* monoclinic SrNiN3 (C2/m): r²SCAN mean Bader charge (Sr) 1.53 e, mean Bader charge (Ni) 0.64 e, mean Bader charge (N) -0.72 e
* rhombohedral La6US12 (R-3): r²SCAN+rVV10 field gradient Vzz (La) -10.8 ×10²¹ V/m², field gradient's asymmetry (La) 0.31, quadrupole coupling size (La) 53.9 MHz, highest NQR line (La) 11.4 MHz, field gradient Vzz (U) 19.7 ×10²¹ V/m², field gradient's asymmetry (U) 0.00
* orthorhombic Ba2SrGe2 (Immm): r²SCAN states at the Fermi level per eV per atom of its element (Ba 5d) 0.072, states at the Fermi level per eV per atom of its element (Sr 4d) 0.064, states at the Fermi level per eV per atom of its element (Ge 4s) 0.004, states at the Fermi level per eV per atom of its element (Ge 4p) 0.13
* orthorhombic Y2Pd2Cu (Immm): r²SCAN permittivity at 633 nm (ε1) -3.3, permittivity at 633 nm (ε2) 14
* tetragonal ScHf2Ni9 (P4/mmm): r²SCAN net magnetic moment 0.0 μB per atom
* orthorhombic Pd3Au4Bi (Immm): r²SCAN states at the Fermi level per eV per atom of its element (Pd 4d) 0.45, states at the Fermi level per eV per atom of its element (Au 5d) 0.11, states at the Fermi level per eV per atom of its element (Bi 6s) 0.11, states at the Fermi level per eV per atom of its element (Bi 6p) 0.61
* rhombohedral Y2InC (R-3m): r²SCAN nearest neighbours (Y–C) 2.49 Å, nearest neighbours (Y–In) 3.41 Å
* tetragonal Sc2NiCu (P4/mmm): r²SCAN interband ε2 (3 eV) 8.2, interband ε2 (5 eV) 8.5
* monoclinic Sc4SiSe2S (P2/m): r²SCAN interband ε2 (0.5 eV) 12, interband ε2 (0.75 eV) 6.4, interband ε2 (1 eV) 10, interband ε2 (1.25 eV) 7.7, interband ε2 (1.5 eV) 7.5, interband ε2 (2 eV) 9.2
* triclinic C10H10F6N2PPd (P-1): r²SCAN+rVV10 shifted to the HSE06 gap refractive index at 589 nm (at 18° from c) 1.69, refractive index at 589 nm (at 41° from a) 1.92, refractive index at 589 nm (at 25° from b) 2.22
* monoclinic Ca5MnO6 (C2/m): HSE theoretical least direct gap 4.44 eV
* trigonal GdPtCrO6 (P-31c): r²SCAN formation energy -2.0 eV per atom
* cubic AgF3 (silver(III) fluoride) (Im-3): HSE theoretical least direct gap 2.32 eV
* cubic Fr2RbTlCl6 (Fm-3m): HSE theoretical band gap 3.8 eV
* orthorhombic Sr5(BO3)3F (Pnma): r²SCAN + spin-orbit coupling valence spin splitting 0.00 meV, valence spin splitting coefficient α 0.00 eV Å, conduction spin splitting 0.00 meV, conduction spin splitting coefficient α 0.00 eV Å
* CsRbSnTe2Se (C2/m): r²SCAN+rVV10 field gradient Vzz (Cs) 6.05 ×10²¹ V/m², field gradient's asymmetry (Cs) 0.10, quadrupole coupling size (Cs) 0.501 MHz, highest NQR line (Cs) 0.107 MHz, field gradient Vzz (Rb) -2.04 ×10²¹ V/m², field gradient's asymmetry (Rb) 0.06